DFT results

## CrMoCN (space group #156)
PET-OMat-S (machine-learned potential) results
bulk modulus B: 302 GPa

## InGaS2 (space group Cm), sheet, 1 layer
rev-vdW-DF2 results
remark: doubtful
ionization potential (IP): 5.80 eV

## Cd3Zn4O7 (cadmium zinc oxide) (space group #8), neutral V_Zn (site 3 of 4), supercell size: 28 atoms
MS1 results
total magnetization of the cell: 2 μ_B
largest local spin magnetic moment μ_spin: 0.412 μ_B

## Ti4In2CO (space group #164), N_C, 1 out of 4
DFT (PBEsol) results
N(E) within ~0.4 eV of E_F: 0.574 states/eV per atom

## WRu5Si4 (tungsten ruthenium silicide) (space group #123), Pd_Ru (8-fold site), with 20% palladium
WC results
remark: doubtful
N(E) within ~0.4 eV of E_F: 0.387 states/eV per atom

## CaGaI3 (calcium gallium iodide) (space group #12), (110) slab, 19.4 Å thick layer
TASK results
E_vac − E_CBM: 1.84 eV

## Sn3PtTe8 (space group P-3m1)
MACE-MPA-0 (machine-learned potential) results
formation enthalpy: -0.22 eV per atom

## ZrFeCo2 (space group C2/m), neutral Zr vacancy (20-fold site), 36-atom cell
BEEF-vdW results
N(E) within ~0.4 eV of E_F: 1.087 states/eV per atom
electron spin polarization in an energy window around E_F: -41.75 %
total magnetization of the cell: 37.31 μ_B
largest local spin magnetic moment μ_spin: 2.539 μ_B